1. wurtzite ZnO (P63mc), Re on Zn's site, charge +2, spin 3/2, about Cs symmetry, nucleus: Zn with 4 O at 1.96 to 2.07 Å, 3.47 Å from the atom with the most spin, mean of 2 alike: HSE quadrupole coupling eQVzz/h of ⁶⁷Zn 11.7 MHz, field-gradient asymmetry η 0.52, net spin on the atom (in its Voronoi cell) 0.006 electrons, net s spin on the atom (in its PAW sphere) 0.002 electrons, net p spin on the atom (in its PAW sphere) 0.002 electrons, net d spin on the atom (in its PAW sphere) 0.001 electrons